First-principles data

Sb3Se2 (R-3m), -3.6% biaxial strain in the (0001) plane, other dimensions held
functional: LDA
N(E) within ~0.2 eV of E$_F$: 0.561 states/eV per atom
strain energy per atom: 27.95 meV per atom
mean biaxial stress (tension positive): -5.141 GPa

NiTi$_3$Co$_4$ (Im$\bar{3}$m)
functional: vdW-DF-cx
N(E) within ~0.2 eV of E$_F$: 1.002 states/eV per atom
spin polarization near E$_F$: -18.51 %
highest spin moment of any atom: 0.225 μB